BaSe2S (P-421m, No. 113) / PBEsol+D3(BJ) / me* 0.44 m₀
MnK2Cl4Br2 (I4/mmm, No. 139) / vdW-DF2 / largest atomic spin magnetic moment 2.822 μ_B
Y3Ru2Ge4 (C2/m) / DFT-r2SCAN / volume per atom 19.8 A^3/atom
Mg2BN2Br (C2/c, No. 15) / DFT-PBEsol / ΔHf -1.17 eV/atom
calcium nickel oxide (CaNi2O5) (Pmmn, No. 59), (100) surface plane, d_slab = 3.6 Å / vdW-DF2 (remark: doubtful: it includes the strain energy of another functional's geometry) / surface energy σ 0.61 J m⁻²
Ru2Co3 intermetallic (Immm, No. 71), (110) surface plane, d_slab = 8.4 Å / DFT-PBEsol / magnetic moment 0.98 μ_B/atom
FeSbSe (P21/c), (010) surface, 6.0 Å film / DFT-HSE06 / calculated bandgap 0.55 eV
lithium ruthenium lead oxide (LiRuPb2O6) (P21/c, No. 14), S on the O site (site 3 of 3), 1 of 24 replaced / DFT-r2SCAN / ΔE_sub 2.18 eV